{"formula": "TiSnF8", "sg": "Cmmm, No. 65", "xc": "r2SCAN+rVV10", "formation energy from the elements [eV atom⁻¹]": -3.14}
{"formula": "ordered BSe0.25S0.75", "sg": "R-3m, No. 166", "xc": "r2SCAN", "formation energy from the elements [eV atom⁻¹]": -0.40}
{"formula": "Li2GeVO5", "sg": "P4/nmm", "xc": "r2SCAN", "formation energy from the elements [eV atom⁻¹]": -2.31}
{"formula": "Na2Be4SiP2", "sg": "I4/mmm", "xc": "r2SCAN+rVV10", "formation energy from the elements [eV atom⁻¹]": -0.29}
{"formula": "K4VSb3O12", "sg": "R-3m, No. 166", "xc": "r2SCAN", "formation energy from the elements [eV atom⁻¹]": -1.89}
{"formula": "fcc cobalt monohydride", "xc": "PBE", "formation energy from the elements [eV atom⁻¹]": 0.03}
{"formula": "Zn3CrS4", "sg": "P-43m", "xc": "r2SCAN", "formation energy from the elements [eV atom⁻¹]": -0.85}
{"formula": "CsCr5Te4S4", "sg": "C2/m, No. 12", "xc": "PBE", "formation energy from the elements [eV atom⁻¹]": -0.56}